Q: What does SCAN+rVV10 give for substitutional As on the Si site (next to 3 Ge, 2 Si and 5 W) in ordered WGe0.75Si1.25 [Amm2, no. 38] (1 out of 15)?
A: The density of electronic states g(E) within roughly 0.4 eV on either side of the Fermi level is 0.160 states/eV per atom.

Task: estimate the r2SCAN+rVV10 result for ZrCo4Au [F-43m].
Answer: density of electronic states g(E) within roughly 0.4 eV on either side of the Fermi level 0.988 states/eV per atom, spin polarization around the Fermi energy -55.70 % and maximum local spin moment 1.808 μ_B